DFT results

At the r2SCAN level, the Co-Ru-Ag-Cu compound Co3RuAg6Cu6 [Pm, No. 6] (uniaxial strain ε = +0.5% along [100]) shows a D(E) averaged from about 0.4 eV below to about 0.4 eV above E_F of 0.482 states/eV per atom, a spin polarization ratio near the Fermi energy of -29.87 % and a largest single-site spin moment (m_max) of 2.056 μ_B.
According to WC, Ag2 Si1 Te3 [Cm, No. 8] has a D(E) averaged from about 0.4 eV below to about 0.4 eV above E_F of 0.386 states/eV per atom.
According to r2SCAN, the V-Mo compound V11Mo [Immm, No. 71] (uniaxial strain ε = -0.75% along [010]) has a D(E) averaged from about 0.4 eV below to about 0.4 eV above E_F of 1.474 states/eV per atom, a strain energy per atom of 0.418 meV atom⁻¹ and a uniaxial stress (tension positive) of -1.418 GPa.
At the BEEF-vdW level, the La-Y-Bi compound LaY5Bi6 [C2/m, No. 12] shows a D(E) averaged from about 0.4 eV below to about 0.4 eV above E_F of 0.174 states/eV per atom.
According to r2SCAN, the Cu-In compound CuIn3 [P3m1, No. 156] has a D(E) averaged from about 0.4 eV below to about 0.4 eV above E_F of 0.399 states/eV per atom.
According to rSCAN, Mg4Hg2STe5 [P3m1] has a D(E) averaged from about 0.4 eV below to about 0.4 eV above E_F of 0.264 states/eV per atom.
At the WC level, In5GaP2As4 [P4mm] (at 4.5 GPa) shows a D(E) averaged from about 0.4 eV below to about 0.4 eV above E_F of 0.459 states/eV per atom.
At the AM05 level, Al3B3Sb4As2 [P3m1] shows a D(E) averaged from about 0.4 eV below to about 0.4 eV above E_F of 0.141 states/eV per atom.